DFT results

We ran DFT-HSE06 on Y5Tl3O12 (space group Pba2, orthorhombic) and found that its theoretical least direct gap is 2.54 eV, its density is 7.01 g/cm³ and its energy above competing phases is 19 meV/atom.
We ran DFT-HSE06 on Mg5ZnO6 (space group C2/m) and found that its theoretical least direct gap is 5.94 eV.
When HfAgCsTe2S (space group P2_1/m, monoclinic) is calculated with r²SCAN+rVV10, the theoretical least direct gap is 0.38 eV.
When HfBa3O5 (space group I4/mcm, tetragonal) is calculated with DFT-HSE06, the theoretical least direct gap is 4.19 eV, the density is 6.62 g/cm³ and the energy above competing phases is 149 meV/atom.